According to HSE06+D3(BJ), S2 Se2 V1 W1 (space group P1) has a density of states within about 0.4 eV of the Fermi level of 0.365 states/eV per atom.
At the rev-vdW-DF2 level, an As substitutional on Se (6-fold site) in Sb2 Se1 Te2 (space group P-1) (1 out of 6) shows a substitution energy of 1.00 eV.